{"compound": "In3GaAs4", "space_group": "I4/mmm, No. 139", "system": "P = 1.5 GPa", "method": "r²SCAN", "DOS within ~0.2 eV of E_F [states/eV per atom]": 0.524}
{"compound": "Cu2PbSe2Te", "space_group": "Imm2, No. 44", "system": "fixed Cu2GeSe2Te cell", "method": "GGA-PBEsol", "DOS within ~0.2 eV of E_F [states/eV per atom]": 0.478}
{"compound": "Nb4Ir3Pt", "space_group": "P2/m, No. 10", "system": "P = 5 GPa", "method": "GGA-PBEsol", "DOS within ~0.2 eV of E_F [states/eV per atom]": 0.786}
{"compound": "Mn3Ni5", "space_group": "Cmmm, No. 65", "system": "uniaxial strain ε = +1% along [010]", "method": "GGA-PBEsol", "DOS within ~0.2 eV of E_F [states/eV per atom]": 0.831, "DOS spin polarization near E_F [%]": 17.51, "max. atomic spin moment m_s [μB]": 3.299, "strain-induced change in total energy [meV per atom]": 0.323, "axial stress under uniaxial loading (tensile positive) [GPa]": 1.151}
{"compound": "MnPd2Co3", "space_group": "C2/m, No. 12", "method": "HSE", "DOS within ~0.2 eV of E_F [states/eV per atom]": 0.265, "DOS spin polarization near E_F [%]": -20.71, "max. atomic spin moment m_s [μB]": 4.256}
{"compound": "Nb2Ir2In", "space_group": "P4/mbm, No. 127", "method": "optB88-vdW", "DOS within ~0.2 eV of E_F [states/eV per atom]": 0.580}
{"compound": "GeSi8C", "space_group": "R3m, No. 160", "system": "fixed SnSi8C cell", "method": "r²SCAN", "remark": "doubtful", "DOS within ~0.2 eV of E_F [states/eV per atom]": 0.043}
{"compound": "ZnZr4In5", "space_group": "P4/mmm, No. 123", "method": "r²SCAN", "DOS within ~0.2 eV of E_F [states/eV per atom]": 0.547}
{"compound": "NiPd3InBi", "space_group": "P3m1", "system": "on the lattice of NiCu3InBi", "method": "LDA", "DOS within ~0.2 eV of E_F [states/eV per atom]": 0.421}
{"compound": "ZnSbAs", "space_group": "P3m1, No. 156", "method": "LDA", "DOS within ~0.2 eV of E_F [states/eV per atom]": 0.372, "Fermi velocity averaged over the Fermi surface [10⁵ m/s]": 9.463}
{"compound": "CuSn2", "space_group": "Fm-3m, No. 225", "system": "fixed IrSn2 cell", "method": "GGA-PBEsol", "remark": "doubtful", "DOS within ~0.2 eV of E_F [states/eV per atom]": 0.468, "Fermi velocity averaged over the Fermi surface [10⁵ m/s]": 11.06}
{"compound": "BaRuPF", "space_group": "P4/nmm, No. 129", "system": "uniaxial strain ε = +2% along [100]", "method": "revTPSS", "DOS within ~0.2 eV of E_F [states/eV per atom]": 0.303}
{"compound": "Y4CoCuS2", "space_group": "Amm2, No. 38", "method": "HSE", "DOS within ~0.2 eV of E_F [states/eV per atom]": 0.400}
{"compound": "Ag4InSn2Sb", "space_group": "I4/mmm, No. 139", "method": "HSE", "DOS within ~0.2 eV of E_F [states/eV per atom]": 0.435}
{"compound": "FeZn2Al6", "space_group": "P-62m, No. 189", "system": "+1% biaxial strain in (0001), no Poisson relaxation", "method": "r²SCAN", "DOS within ~0.2 eV of E_F [states/eV per atom]": 0.379, "strain-induced change in total energy [meV per atom]": 2.406, "mean in-plane stress (negative in compression) [GPa]": 2.652}
{"compound": "NbW2S3Te3", "space_group": "Cm, No. 8", "system": "+1.2% (100) biaxial strain", "method": "r²SCAN+D3(BJ)", "DOS within ~0.2 eV of E_F [states/eV per atom]": 0.355, "strain-induced change in total energy [meV per atom]": 1.832, "mean in-plane stress (negative in compression) [GPa]": 1.090}
{"compound": "Bi2MnAlO6", "space_group": "P4/mmm", "method": "WC", "DOS within ~0.2 eV of E_F [states/eV per atom]": 0.315, "DOS spin polarization near E_F [%]": 11.21, "max. atomic spin moment m_s [μB]": 3.221}
{"compound": "TiPtSn", "space_group": "P63/mmc", "system": "on the lattice of TiPtAl", "method": "GGA-PBEsol", "DOS within ~0.2 eV of E_F [states/eV per atom]": 0.686}
{"compound": "ZrNb3Mo3Al", "space_group": "R3, No. 146", "method": "OFR2", "remark": "doubtful: the average over energy may be far from the value at the Fermi level itself, and can even change the other way", "DOS within ~0.2 eV of E_F [states/eV per atom]": 0.649}
{"compound": "Ga2TeS", "space_group": "P4/mmm, No. 123", "method": "WC", "DOS within ~0.2 eV of E_F [states/eV per atom]": 0.352, "Fermi velocity averaged over the Fermi surface [10⁵ m/s]": 8.874}
{"compound": "Ba3Mg3In2Ga", "space_group": "P-62m, No. 189", "system": "+3% (11-20) biaxial strain", "method": "AM05", "DOS within ~0.2 eV of E_F [states/eV per atom]": 0.926}
{"compound": "CmPt2", "space_group": "Fd-3m", "method": "HSE", "DOS within ~0.2 eV of E_F [states/eV per atom]": 0.331, "DOS spin polarization near E_F [%]": 26.07, "max. atomic spin moment m_s [μB]": 6.956}
{"compound": "Ti2NbAl", "space_group": "P4/mmm, No. 123", "method": "mBEEF", "DOS within ~0.2 eV of E_F [states/eV per atom]": 0.999, "Fermi velocity averaged over the Fermi surface [10⁵ m/s]": 3.539}
{"compound": "GeSi6C", "space_group": "R3m, No. 160", "method": "GGA-PBEsol", "DOS within ~0.2 eV of E_F [states/eV per atom]": 0.056}